Formula	Symmetry	System	Method	Remark	Result
InBiO4	Cmmm	N_{O} (next to 2 Bi and 1 In), 1 in every 16 substituted	MACE-MPA-0 (machine-learned potential)	-	substitutional energy 4.10 eV
YHfPt4Ga2	P-6m2	-	r²SCAN+SOC	doubtful: it includes the strain energy of another functional's geometry	ΔEf -1.08 eV atom⁻¹
Cd2HgSeTe2	Cmc21	(010) surface, 3.9 Å film	TM	-	ionisation energy 5.37 eV
ordered W0.5Mo0.5S0.5Te1.5	Pm	-	r²SCAN+rVV10	-	a-axis length 6.276 Å; unit-cell parameter b 3.370 Å; unit cell dimension c 13.90 Å